Simulation summary

Y5Gd3O12 in P1 by DFT-r2SCAN (remark: the magnetic order is undecided) => total magnetic moment per atom 0.35 μB per atom
IrAu2O3 in Pmn21 by DFT-r2SCAN (remark: the magnetic order is undecided) => total magnetic moment per atom 0.01 μB per atom
Al3GaO6 in I41/amd by r2SCAN+rVV10 => total magnetic moment per atom 0.00 μB per atom
Co3Ag5F14 in R-3m by DFT-r2SCAN (remark: the magnetic order is undecided) => total magnetic moment per atom 0.18 μB per atom
SnTiFeO6 in P2/m by r2SCAN+U+rVV10 => total magnetic moment per atom 0.00 μB per atom
γ-magnesium silver antimonide by r2SCAN+rVV10 => total magnetic moment per atom 0.00 μB per atom
SrB2O5H2 in Cm by r2SCAN+rVV10 => total magnetic moment per atom 0.00 μB per atom
TaHf2MnN5 in C2/m by DFT-r2SCAN => total magnetic moment per atom 0.00 μB per atom
MgZrAs2Se6 in P-3m1 by r2SCAN+rVV10 => total magnetic moment per atom 0.00 μB per atom
GaPdS3 in Imm2 by r2SCAN+rVV10 => total magnetic moment per atom 0.00 μB per atom
AuCuNiSe in Pmm2 by r2SCAN+rVV10 => total magnetic moment per atom 0.00 μB per atom
LiK2Sb3O9 in Pnn2 by DFT-HSE06 => total magnetic moment per atom 0.00 μB per atom